First-principles data

Ge3 N8 Si3 [R-3m, no. 166] by SevenNet-0 (machine-learned potential) => shear modulus (VRH average) 153.4 GPa, VRH-averaged elastic modulus E 386.2 GPa, elastic stiffness c11 522.6 GPa, elastic stiffness c12 159.9 GPa, elastic stiffness c13 111.5 GPa, elastic stiffness c33 587.8 GPa
L12 Pd3Pt by PBEsol => shear modulus (VRH average) 58.54 GPa, VRH-averaged elastic modulus E 161.7 GPa, ΔH_mix from the Fm-3m end members Pd and Pt -22.41 meV/atom, VRH Poisson's ratio 0.381, aggregate compressional wave velocity V_P 4.571 km/s, polycrystalline transverse sound velocity 2.002 km/s
Si3Ge5 [P-43m] by AM05 => shear modulus (VRH average) 54.57 GPa, VRH-averaged elastic modulus E 132.2 GPa, ΔH_mix from the Fd-3m end members Si and Ge 22.48 meV/atom, VRH Poisson's ratio 0.212, hardness (Vickers, empirical estimate) 8.239 GPa, aggregate compressional wave velocity V_P 5.933 km/s
In1 N2 Sc1 [P4/mmm, no. 123] by PBEsol => shear modulus (VRH average) 120.9 GPa, VRH-averaged elastic modulus E 300.3 GPa, mixing enthalpy with respect to Fm-3m ScN and Fm-3m InN 76.67 meV/atom, VRH Poisson's ratio 0.242, aggregate compressional wave velocity V_P 7.367 km/s, polycrystalline transverse sound velocity 4.296 km/s
Al2 Ga1 P3 [Imm2, no. 44] by PBE+D3 => shear modulus (VRH average) 47.51 GPa, VRH-averaged elastic modulus E 120.1 GPa
Mg2 O5 Zn3 [R3m, no. 160] by MACE-MPA-0+D3(BJ) (machine-learned potential) => shear modulus (VRH average) 42.94 GPa, VRH-averaged elastic modulus E 116.3 GPa, elastic stiffness c11 211.1 GPa, elastic stiffness c12 102.5 GPa, elastic stiffness c13 85.69 GPa, elastic stiffness c33 226.5 GPa
rock-salt silicon carbide [Fm-3m, no. 225] by MACE-MPA-0 (machine-learned potential) => shear modulus (VRH average) 204.3 GPa, VRH-averaged elastic modulus E 457.9 GPa, elastic stiffness c11 426.3 GPa, elastic stiffness c12 88.68 GPa, elastic stiffness c44 232.0 GPa [measured: SiC (α (6H), P63mc): Young's modulus = 450 GPa; SiC (α (mainly 6H), P63mc): shear modulus = 195 GPa (ceramic, hot-pressed, Al-based sintering aid, ultrasonic wave speeds)]
BaSrHfTiO6 [Pmmm] by PBEsol => shear modulus (VRH average) 105.3 GPa, VRH-averaged elastic modulus E 263.2 GPa, highest Γ-point phonon frequency of the simulation cell 789.2 cm-1, VRH Poisson's ratio 0.250, aggregate compressional wave velocity V_P 6.754 km/s, polycrystalline transverse sound velocity 3.898 km/s